First-principles data

Task: estimate the LDA result for neutral antisite As on the Al sublattice (next to 3 As and 1 P) in ordered AlP0.2As0.8 [I-4] (30 atoms per supercell, pure elements as reference) (remark: doubtful: it includes the strain energy of another functional's geometry).
Answer: defect formation enthalpy ΔHf 2.4 eV

Task: estimate the PBEsol result for a neutral Ti vacancy in rock-salt TiC [Fm-3m] (32-atom cell, Ti-rich).
Answer: defect formation enthalpy ΔHf 9.1 eV

Q: What does PET-OMat-S (machine-learned potential) give for a neutral vacant Ga site (next to 3 As and 1 Sb) in Ga3Al3As5Sb [P3m1] (48 atoms per supercell, pure elements as reference)?
A: The defect formation enthalpy ΔHf is 2.4 eV.

Task: estimate the r²SCAN result for a neutral vacant F site in rhombohedral aluminium trifluoride (Al-rich limit, 32-atom supercell).
Answer: defect formation enthalpy ΔHf 2.1 eV

Q: What does MACE-MPA-0 (machine-learned potential) give for a neutral Ga vacancy in CuAu-ordered GaAlN2 [P-4m2] (32-atom cell, from the pure elements)?
A: The defect formation enthalpy ΔHf is 7.1 eV.

Q: What does rev-vdW-DF2 give for neutral antisite Ru on the Ir sublattice (next to 7 Al and 1 Ru) in MoRu2Ir2Al4 [P3m1] (36 atoms per supercell, pure elements as reference) (remark: doubtful: it includes the strain energy of another functional's geometry)?
A: The defect formation enthalpy ΔHf is 1.1 eV.

Q: What does PBEsol give for a neutral Rh vacancy in Nb3Rh [Pm-3n] (32-atom cell, Rh-rich) (remark: doubtful: it includes the strain energy of another functional's geometry)?
A: The defect formation enthalpy ΔHf is 4.7 eV.

Q: What does r²SCAN give for a neutral vacant Cu site in BaYCu2O5 [P4/mmm] (36 atoms per supercell, pure elements as reference) (remark: doubtful: it includes the strain energy of another functional's geometry)?
A: The defect formation enthalpy ΔHf is 2.7 eV.

Q: What does SevenNet-0 (machine-learned potential) give for a neutral vacant Ge site in ordered Sn0.5Ge0.5 [R-3m] (Sn-rich limit, 28-atom supercell)?
A: The defect formation enthalpy ΔHf is 0.8 eV.

Q: What does PBE give for a neutral C vacancy in HfMoCN [P3m1] (36-atom cell, from the pure elements)?
A: The defect formation enthalpy ΔHf is 0.9 eV.

Task: estimate the PBEsol result for a neutral vacant Ni site (next to 4 Co and 8 Ni) in MnCoNi6 [P4/mmm] (32 atoms per supercell, pure elements as reference).
Answer: defect formation enthalpy ΔHf 1.8 eV

Task: estimate the PET-OMAD-S (machine-learned potential) result for a neutral Nb-on-Ta antisite (5-fold site) in TaNbO5 [Pmm2] (28-atom cell, from the pure elements).
Answer: defect formation enthalpy ΔHf 0.6 eV